DFT results

ZnP4 (space group P41212), C on P's site, site 8b at 0.07 0.68 0.8; r²SCAN with HSE06 band edges (remark: further charges may be stable); unpaired electrons (charge 0): 1; unpaired electrons (charge -1): 0.00
cubic CsK₂Sb, Ba(Cs) defect; r²SCAN+rVV10 with HSE06 band edges (remark: further charges may be stable); unpaired electrons (charge +1): 0.00; unpaired electrons (charge 0): 1
ferroelectric orthorhombic HfO₂, La(Hf) defect; r²SCAN with HSE06 band edges; unpaired electrons (charge +1): 0.00; unpaired electrons (charge 0): 1; unpaired electrons (charge -1): 0.00
TlAgTe (space group Pnma, #62), Fe(Ag) defect; r²SCAN+rVV10 with HSE06 band edges; unpaired electrons (charge +2): 5; unpaired electrons (charge +1): 4; unpaired electrons (charge 0): 3
corundum (Al₂O₃), Sc(Al) defect; r²SCAN with HSE06 band edges; unpaired electrons (charge 0): 0.00; unpaired electrons (charge -1): 1
Si2ON2 (space group Cmc21), Re on Si's site; r²SCAN with HSE06 band edges; unpaired electrons (charge +2): 1; unpaired electrons (charge +1): 2; unpaired electrons (charge 0): 1; unpaired electrons (charge -1): 0.00; unpaired electrons (charge -2): 1; unpaired electrons (charge -3): 0.00
BaZn2(AsO4)2 (space group P21/c), Li on Zn's site, site 4e at 0.43 0.08 0.72; r²SCAN with HSE06 band edges (remark: further charges may be stable); unpaired electrons (charge 0): 1; unpaired electrons (charge -1): 0.00
AgMg₂InSe₄ (space group Cm, #8), Li(Mg) defect, site 2a at 0.23 0 0.58; r²SCAN+rVV10 with HSE06 band edges; unpaired electrons (charge 0): 1; unpaired electrons (charge -1): 0.00